monoclinic vanadium tin platinum selenide VSnPt₂Se₈ [C2/m], 2D sheet, 1-layer / r2SCAN+rVV10 (remark: doubtful: differences from other cells or methods may come from unequal k-meshes, smearings or other settings) / spin polarisation near the Fermi level 54.24 %
MgMnAu2 [Fm-3m], (110) surface, 9.0 Å film / r2SCAN+rVV10 / spin polarisation near the Fermi level -18.36 % / largest spin moment on one atom 4.466 μB